With r2SCAN on r2SCAN+rVV10 geometries, we obtain for a vacuum-separated HfO₂ (011) slab containing 8 cation layers and constructed from the monoclinic structure (space group P21/c) (2-by-1 cell, both faces clean) (remark: not checked against measurements) a surface energy (mean of both faces) of 1.8 J/m^2, an energy difference E − E_m (m: bulk monoclinic P21/c phase) of 509.2 meV per cation and a magnitude of the vacuum-level step across the film of 0.00 eV.
With r2SCAN on r2SCAN+rVV10 geometries, we obtain for a T-phase (P42/nmc) ZrO₂ (101) film with 5 layers of metal ions and vacuum on both sides (Miller indices referred to a 3.6 × 3.6 × 5.2 Å cell, 3 HCl adsorbed per 45 Å² surface cell on each side) (remark: not checked against measurements) a surface energy (mean of both faces, relative to the crystal and free HCl at 0 K) of -0.2 J/m^2, a relative energy (references: bulk monoclinic P21/c and free HCl, 0 K) of 26.2 meV per cation, an energy of the parent bulk crystal relative to the bulk monoclinic (P21/c) phase of 79.8 meV per cation and an energy of adsorption on the initially bare film, per HCl (negative when energetically favoured) of -1.350 eV.
With PBEsol on r2SCAN+rVV10 geometries, we obtain for a slab model of the antipolar orthorhombic Pbca Hf₀.₅Zr₀.₅O₂ (100) surface (free-standing, 5 cation layers) (indices in the a, b, c = 10.0, 5.2, 5.1 Å setting, Hf/Zr alternating plane by plane, adsorbate-free) (remark: not checked against measurements) a surface energy (mean of both faces) of 1.9 J/m^2, an energy difference E − E_m (m: bulk monoclinic P21/c phase) of 678.1 meV per cation, an energy of the parent bulk crystal relative to the bulk monoclinic (P21/c) phase of 40.9 meV per cation and a magnitude of the vacuum-level step across the film of 0.30 eV.
Calculations on the 12-cation-layer unsupported (100) slab of anatase TiO₂ (space group I41/amd) (clean slab) with r2SCAN+rVV10 (remark: not checked against measurements) yield a surface energy (mean of both faces) of 1.0 J/m^2 and a magnitude of the vacuum-level step across the film of 0.03 eV.